Crystal; Case; Method; Remark; Result
bare TiN(100); "Mo(CO)6 adsorbed on a full inhibitor layer of pyridine (bound by pyridine → C5H4N* + ½ H2; 4.5 per nm²), less one molecule per cell,, 1.78 nm² cell"; transition-state theory on r²SCAN+rVV10; "not checked against measurements; its electronic state is in doubt; with estimated vibrations"; "activation energy for molecular desorption from the Arrhenius equation at 250 °C 0.40 eV; log10 A (s⁻¹), molecular desorption, 250 °C 16.4; base-10 logarithm of the rate constant for desorption of the intact molecule in s⁻¹ at 150 °C 11.6; base-10 logarithm of the rate constant for desorption of the intact molecule in s⁻¹ at 250 °C 12.5"
clean ruthenium (0001) surface; "tris(tert-butoxy)(hydroxy)silane adsorbed on a full inhibitor layer of (dimethylamino)trimethylsilane (bound by SiMe3(NMe2) → SiC5H14N* + ½ H2; 1.9 per nm²), less one molecule per cell,, cell footprint 1.57 nm²"; transition-state theory on r²SCAN+rVV10; "not checked against measurements; with estimated vibrations"; "activation energy for molecular desorption from the Arrhenius equation at 250 °C 1.05 eV; log10 A (s⁻¹), molecular desorption, 250 °C 19.7; base-10 logarithm of the rate constant for desorption of the intact molecule in s⁻¹ at 150 °C 7.2; base-10 logarithm of the rate constant for desorption of the intact molecule in s⁻¹ at 250 °C 9.6; base-10 logarithm of the rate constant for desorption of the intact molecule in s⁻¹ at 350 °C 11.2"
(2×1) oxygen-covered W(110) surface (½ ML in threefold sites); "MoCl5 adsorbed on a full inhibitor layer of butanethiol (bound by BuSH → C4H9S* + ½ H2; 5.3 per nm²), cell footprint 1.70 nm²"; transition-state theory on r²SCAN+rVV10; "not checked against measurements; each molecule is taken to wait as the bound ion; the adsorbed precursor is ionized, so this holds only at about one per cell; with estimated vibrations"; "activation energy for molecular desorption from the Arrhenius equation at 400 °C 1.35 eV; log10 A (s⁻¹), molecular desorption, 400 °C 16.8; base-10 logarithm of the rate constant for desorption of the intact molecule in s⁻¹ at 250 °C 3.8; base-10 logarithm of the rate constant for desorption of the intact molecule in s⁻¹ at 400 °C 6.8; base-10 logarithm of the rate constant for desorption of the intact molecule in s⁻¹ at 550 °C 8.6"
amorphous HfO2 with 6.7 OH/nm²; "trimethylgallium adsorbed on a full inhibitor layer of aniline (bound by aniline + OH* → C6H6N* + H2O; 4.2 per nm²), cell footprint 1.19 nm²"; transition-state theory on rev-vdW-DF2//r²SCAN+rVV10; "not checked against measurements; one patch of a glass that a learned potential made; with estimated vibrations"; "activation energy for molecular desorption from the Arrhenius equation at 250 °C 0.34 eV; base-10 logarithm of the rate constant for desorption of the intact molecule in s⁻¹ at 150 °C 12.0; base-10 logarithm of the rate constant for desorption of the intact molecule in s⁻¹ at 250 °C 12.8"
amorphous SiO2 with 4.1 OH/nm²; "dicarbonyl(cyclopentadienyl)cobalt adsorbed on a full inhibitor layer of bis(dimethylamino)dimethylsilane (bound by SiMe2(NMe2)2 + H* → SiC4H12N* + C2H7N; 2.1 per nm²), less one molecule per cell,, cell footprint 1.45 nm²"; transition-state theory on rev-vdW-DF2//r²SCAN+rVV10; "not checked against measurements; one patch of a glass that a learned potential made; the reference layer relaxed to a lower form; the slab has a lower form; with estimated vibrations"; "activation energy for molecular desorption from the Arrhenius equation at 250 °C 0.48 eV; base-10 logarithm of the rate constant for desorption of the intact molecule in s⁻¹ at 150 °C 11.4; base-10 logarithm of the rate constant for desorption of the intact molecule in s⁻¹ at 250 °C 12.5"